First-principles data

DD-PBE0 on HSE06 geometries gives B on C's site next to Cl on C's site in 4H-SiC (P63mc) (4H polytype, charge +1, spin 1/2, on the hexagonal site of C and the quasi-cubic site of C, about Cs symmetry, nucleus: Si with 3 C at 1.83 to 1.84 Å, 1 Cl at 2.49 Å and 3 Si at 2.61 to 2.62 Å, with the most spin) a net spin within the atom's Voronoi cell of 0.324 electrons.
r²SCAN on HSE06 geometries gives the (B_Ga + Ga_i) complex in GaN (charge 0, spin 1/2, about Cs symmetry, nucleus: N with 1 B at 1.32 Å and 2 Ga at 1.88 Å, with the most spin) a net spin within the atom's Voronoi cell of 0.314 electrons.
PBEsol on HSE06 geometries gives vanadium (V, which isn't a vacancy) on Ge's site in diamond-cubic Ge (Fd-3m) (at the measured lattice, charge -1, spin 1, about Td symmetry, nucleus: Ge with 4 Ge at 2.44 to 2.45 Å, 6.19 Å from the atom with the most spin, mean of 12 alike) a net spin within the atom's Voronoi cell of -0.002 electrons.
PBEsol on HSE06 geometries predicts that the Fe_Si defect in zinc blende Si0.5Ge0.5 (an ordered alloy, charge -2, spin 2, about Td symmetry, nucleus: Ge with 3 Si at 2.38 to 2.39 Å and 1 Fe at 2.43 Å, 2.43 Å from the atom with the most spin, mean of 4 alike) (remark: a mean over unlike nuclei or directions) has a net spin within the atom's Voronoi cell of 0.077 electrons.
r²SCAN on HSE06 geometries predicts that the Nb_Si defect in beta-N4Si3 (charge 0, spin 1/2, about Cs symmetry, nucleus: Si with 4 N at 1.73 to 1.75 Å, 4.58 Å from the atom with the most spin) has a net spin within the atom's Voronoi cell of 0.004 electrons.
DFT-HSE06 predicts that the (Be_Al + V_Al) complex in AlN (charge -1, spin 3/2, about Cs symmetry, nucleus: Al with 4 N at 1.87 to 1.89 Å, 5.02 Å from the atom with the most spin) (remark: a state with opposed spins is lower; the ground state is unsure) has a net spin within the atom's Voronoi cell of 0.004 electrons, a local s-channel spin population (PAW-sphere projection) of -0.003 electrons, an integrated p spin density inside the atomic PAW sphere of -0.004 electrons and a N_d↑ − N_d↓ in the atom's PAW sphere of 0.005 electrons.
DFT-HSE06 gives Cr on Ga's site in zinc-blende GaAs (F-43m) (charge -1, spin 2, about Cs symmetry, nucleus: Ga with 4 As at 2.41 to 2.46 Å, 4.07 Å from the atom with the most spin) a net spin within the atom's Voronoi cell of 0.017 electrons, a local s-channel spin population (PAW-sphere projection) of 0.008 electrons, an integrated p spin density inside the atomic PAW sphere of 0.008 electrons and a N_d↑ − N_d↓ in the atom's PAW sphere of 0.001 electrons.
r²SCAN on HSE06 geometries gives the (W_Hf + Y_Hf) complex in baddeleyite-type HfO2 (charge -1, spin 1, about C1 symmetry, nucleus: Y with 7 O at 2.17 to 2.36 Å, part of the defect, 3.31 Å from the atom with the most spin) a net spin within the atom's Voronoi cell of 0.002 electrons.
r²SCAN on HSE06 geometries gives the (C_O + La_Hf) complex in ordered Hf0.5Zr0.5O2 (Pc) (polar orthorhombic phase, Hf and Zr in alternate (001) planes, charge 0, spin 1/2, on the O site with 2 Hf and 2 Zr at a mean 2.19 Å, about C1 symmetry, nucleus: C with 1 O at 1.40 Å, 2 Zr at 2.15 to 2.59 Å, 1 Hf at 2.17 Å and 1 La at 2.58 Å, part of the defect and with the most spin) (remark: this charge is never the stable one) a net spin within the atom's Voronoi cell of 0.587 electrons.
PBEsol on HSE06 geometries predicts that the (Pt_Si + Sn_Si) complex in Si (charge -1, spin 1/2, about C1 symmetry, nucleus: Si with 4 Si at 2.36 Å, 5.9 Å from the atom with the most spin, mean of 2 alike) (remark: not a gapped ground state in this method; sensitive to the k-mesh) has a net spin within the atom's Voronoi cell of 0.018 electrons.
PBEsol on HSE06 geometries gives the Zr_Ga defect in GaP (charge -1, spin 1, about Td symmetry, nucleus: P with 4 Ga at 2.35 to 2.36 Å, 5.98 Å from the atom with the most spin, mean of 12 alike) (remark: a mean over unlike nuclei or directions) a net spin within the atom's Voronoi cell of 0.009 electrons.
DD-PBE0 on HSE06 geometries predicts that the (Ti_Hf + V_O) complex in hafnon (HfO4Si) (charge +1, spin 1/2, about Cs symmetry, nucleus: Ti with 7 O at 2.02 to 2.50 Å, part of the defect and with the most spin) has a net spin within the atom's Voronoi cell of 0.921 electrons.
r²SCAN on HSE06 geometries predicts that Mg on Si's site next to interstitial Na in alpha-quartz SiO2 (P3221) (charge 0, spin 1/2, about C1 symmetry, nucleus: Mg with 4 O at 1.82 to 1.97 Å, part of the defect, 1.97 Å from the atom with the most spin) has a net spin within the atom's Voronoi cell of -0.008 electrons.
DFT-HSE06 predicts that the Sc_Sn defect in cassiterite (O2Sn) (charge 0, spin 1/2, about Cs symmetry, nucleus: Sc with 6 O at 2.02 to 2.26 Å, part of the defect, 2.26 Å from the atom with the most spin) has a net spin within the atom's Voronoi cell of -0.009 electrons, a local s-channel spin population (PAW-sphere projection) of -0.001 electrons, an integrated p spin density inside the atomic PAW sphere of -0.002 electrons and a N_d↑ − N_d↓ in the atom's PAW sphere of -0.008 electrons.
DD-PBE0 on HSE06 geometries predicts that interstitial Au in alpha-Al2O3 (R-3c) (charge 0, spin 1/2, about C1 symmetry, nucleus: Al with 5 O at 1.77 to 1.99 Å, 2.41 Å from the atom with the most spin) (remark: this charge is never the stable one) has a net spin within the atom's Voronoi cell of 0.037 electrons.
r²SCAN on HSE06 geometries gives the (Cl_O + F_i) complex in monoclinic O2Zr (P2_1/c) (charge -1, spin 1/2, on the O site with 3 Zr at a mean 2.09 Å, about C1 symmetry, nucleus: F with 3 Zr at 2.14 to 2.56 Å and 1 O at 2.29 Å, part of the defect, 3.37 Å from the atom with the most spin) a net spin within the atom's Voronoi cell of 0.008 electrons.
DFT-HSE06 gives the (Al_Si + B_Si) complex in N2OSi2 (Cmc2_1) (charge +1, spin 3/2, about C1 symmetry, nucleus: Si with 1 O at 1.60 Å and 3 N at 1.70 to 1.77 Å, 3.45 Å from the atom with the most spin) a net spin within the atom's Voronoi cell of -0.005 electrons, a local s-channel spin population (PAW-sphere projection) of -0.003 electrons, an integrated p spin density inside the atomic PAW sphere of -0.009 electrons and a N_d↑ − N_d↓ in the atom's PAW sphere of 0.002 electrons.
DFT-HSE06 gives the (V_O + H_i) complex in zircon (O4SiZr) (charge 0, spin 1/2, about Cs symmetry, nucleus: Si with 1 H at 1.47 Å and 3 O at 1.61 to 1.62 Å, 3.2 Å from the atom with the most spin) (remark: this charge is never the stable one) a net spin within the atom's Voronoi cell of 0.039 electrons, a local s-channel spin population (PAW-sphere projection) of 0.024 electrons, an integrated p spin density inside the atomic PAW sphere of 0.015 electrons and a N_d↑ − N_d↓ in the atom's PAW sphere of 0.008 electrons.
DD-PBE0 on HSE06 geometries predicts that the (N_O + Si_La) complex in hexagonal La2O3 (charge +3, spin 1/2, on the O site with 4 La at a mean 2.39 Å, about C1 symmetry, nucleus: La with 6 O at 2.30 to 2.71 Å and 1 N at 2.71 Å, 2.71 Å from the atom with the most spin) has a net spin within the atom's Voronoi cell of 0.002 electrons.